Computed values

When Ge2 Ni3 Si1 Zr3 [P-62m] is calculated with DFT (r2SCAN), the volume is 15 Å³/atom.